First-principles data

* Ir (Fm-3m), germanium atoms randomly occupying iridium lattice sites, 2.9 per 100 lattice sites: LDA on PBEsol geometries electronic density of states at the Fermi energy, N(E_F) 0.88 states/(eV atom)